Q: What does RPBE on rescaled r2SCAN geometries give for the V_Zr–F complex in B2Zr (space group P6/mmm) (F coordinated by 1 B) (remark: not checked against measurements)?
A: The binding energy of interstitial F to the vacancy (positive if they attract, without zero-point energy) is 3.17 eV and the binding energy of interstitial F to the vacancy (positive if they attract, with zero-point energy from r2SCAN) is 3.20 eV.

Q: What does PBEsol on rescaled r2SCAN geometries give for the V_N–F complex in NNb2 (space group P-31m) (lowest in energy of the symmetry-distinct N sites, F–Nb coordination number 6) (remark: not checked against measurements)?
A: The binding energy of interstitial F to the vacancy (positive if they attract, without zero-point energy) is 1.08 eV and the binding energy of interstitial F to the vacancy (positive if they attract, with zero-point energy from r2SCAN) is 1.12 eV.